Computed values

compound & symmetry & case & theory & remark & result \\
\hline
Cu2HgSnSeS2Te & Cm & - & DFT (r2SCAN) & - & electronic density of states near the Fermi level (within about 0.4 eV) 0.124 states/eV per atom; highest Γ-point phonon frequency of the simulation cell 300.1 1/cm; mixing enthalpy with respect to Cm Cu₂HgSnSe₃Te and Cm Cu₂HgSnS₃Te 7.284 meV atom⁻¹ \\
ordered Cd₀.₇₅Zn₀.₂₅Se₀.₂₅Te₀.₇₅ & R3m & -2.25% biaxial strain in the (10-10) plane, other dimensions held & DFT (PBEsol) & without LO-TO splitting & highest optical phonon frequency at Γ 225 1/cm \\
Mg3ZnO4 & Pmmm & at 8 GPa & r2SCAN+rVV10 & - & calculated minimum direct band gap 4.657 eV \\
NaAlGeO4 & I-4 & - & DD-RSH-CAM & - & calculated band gap Eg 8.88 eV \\
Nb₈Ni₃Ru & C2/m & - & DFT (PBEsol) & - & Debye temperature from elastic constants 328.2 K \\
RhPtAl2 & Pmmm & - & r2SCAN+SOC & - & V/N 13.8 Å³/atom \\
ordered PbS₀.₂₅Se₀.₅Te₀.₂₅ & P4/mmm & - & PET-MAD-S 1.6 (machine-learned potential) & - & bulk modulus B 45 GPa \\
IrW₃O₈ & Immm & - & TPSS & doubtful: it includes the strain energy of another functional's geometry & mixing enthalpy with respect to P42/mnm IrO₂ and P42/mnm WO₂ 17.54 meV atom⁻¹ \\
SrZrBi₂O₈ & C2/m & - & DFT (PBEsol) & doubtful: it relaxed to a cell whose proportions differ from the given one's by over 8% & lowest optical-branch frequency at the BZ center (negative for an imaginary mode) 52.46 1/cm \\
Sn2Pb3Si3 & R3m & - & revTPSS & doubtful: it includes the strain energy of another functional's geometry & formation energy from the elements 0.28 eV atom⁻¹ \\
Ba₂Cr₂OSe₂F₂ & I4/mmm & - & DFT (r2SCAN) & not the ground state & calculated density 5.606 g/cm3; average nearest-neighbor distance 2.487 Å; unit-cell edge length a 4.224 Å; length of lattice vector c 19.61 Å; ⟨dNN⟩ (Cr site, 2-fold coordination) 2.112 Å \\
Al4SeS3Cl4 & P3m1 & - & rVV10 & - & formation energy from the elements -1.41 eV atom⁻¹ \\
Ca2STe & P4/mmm & - & hybrid DFT (HSE06) & - & calculated band gap Eg 2.66 eV \\
CoNiGa₂Ge₂ & P4̄m2 & - & WC & doubtful: it includes the strain energy of another functional's geometry & mixing enthalpy with respect to P4/nmm CoGaGe and P4/nmm NiGaGe 12.00 meV atom⁻¹ \\
ordered Si₀.₅Sn₀.₅ & I2₁2₁2₁ & - & DFT (r2SCAN) & - & formation energy from the elements 0.13 eV atom⁻¹ \\
ordered HfSi₀.₅Ge₀.₅ & Amm2 & on the lattice of Ti2SiGe & LAK & doubtful & average electron speed at the Fermi level 5.463 10⁵ m/s \\
AgCd₂GaO₄ & Pmn2₁ & - & hybrid DFT (HSE06) & - & calculated minimum direct band gap 1.506 eV \\
MoAu₂Cu & P4mm & - & SevenNet-l3i5 (machine-learned potential) & - & V/N 16.0 Å³/atom \\
AgAu₅Zn₄ & C2/m & - & optB88-vdW & - & electronic density of states near the Fermi level (within about 0.4 eV) 0.251 states/eV per atom \\
Ag₂CdI₄ & P4̄2m & - & GFN1-xTB (tight binding) & - & V/N 38.3 Å³/atom \\
Cs₂AuCl & Cmcm & - & WC & - & calculated band gap Eg 0.67 eV \\
InAl₂ & I4/mmm & - & DFT (PBEsol) & doubtful & average electron speed at the Fermi level 11.46 10⁵ m/s \\
Al4InP4Sb & I-4 & - & GFN1-xTB (tight binding) & - & bulk modulus B 73 GPa \\
Ti2GaN & R3m & - & HISS & - & calculated band gap Eg 0.00 eV \\
YGa₃N₄ & I4̄2m & - & r2SCAN+D3(BJ) & without LO-TO splitting & highest optical phonon frequency at Γ 653 1/cm \\
Be₅Pt & F4̄3m & +1.12% shear strain between [001] and [110] & DFT (LDA) & doubtful: the gap is so narrow that the bands may be crossed or inverted & calculated minimum direct band gap 0.763 eV \\
Mo₄Ag & I4/m & - & DFT (r2SCAN) & - & V/N 16.0 Å³/atom \\
MgHg2Se2Te & Imm2 & - & vdW-DF-C09 & doubtful: it includes the strain energy of another functional's geometry & formation energy from the elements -0.47 eV atom⁻¹ \\
Pd3InSnBi & R3 & on the lattice of Au3InSnBi & OFR2 & - & electronic density of states near the Fermi level (within about 0.2 eV) 0.415 states/eV per atom \\
VReSb₄ & Cm & - & DFT (LDA) & doubtful: it includes the strain energy of another functional's geometry & formation energy from the elements 0.07 eV atom⁻¹ \\
MnVCo6Ga4 & C2/m & - & MACE-MPA-0 (machine-learned potential) & - & Hill shear modulus 75.84 GPa; E_VRH 199.3 GPa; highest Γ-point phonon frequency of the simulation cell 271.5 1/cm; mixing enthalpy with respect to Cmmm MnCo₃Ga₂ and Cmmm VCo₃Ga₂ -1.210 meV atom⁻¹; isotropic Poisson ratio (VRH) 0.314; polycrystalline P-wave velocity 5.722 km s⁻¹ \\
CoMoN₂ & P6₃/mmc & on the lattice of CdMoN2 & DFT (r2SCAN) & - & electronic density of states near the Fermi level (within about 0.2 eV) 0.212 states/eV per atom; spin polarization P close to the Fermi level -75.63 %; maximum spin magnetic moment on a single atom 2.557 μB \\